At the HSE06@PBE level, Ba2AlTaO6 [P4/mmm] (+1% biaxial strain in the (100) plane) shows a calculated smallest direct gap of 3.200 eV.